When Sb2As5P5 (space group Pm) (SL with (m, n) = (1, 1)) is calculated with r2SCAN meta-GGA, the calculated E_g is 0.00 eV.
When HfTiO (space group P2/m) (SL with (m, n) = (1, 1)) is calculated with BEEF-vdW, the calculated E_g is 0.00 eV.
We ran PBEsol+DMFT on LiBa2CuO4 (space group P4/mmm) and found that its calculated E_g is 1.55 eV.
When Hf4WRu (space group P4/mmm) is calculated with AM05, the calculated E_g is 0.00 eV.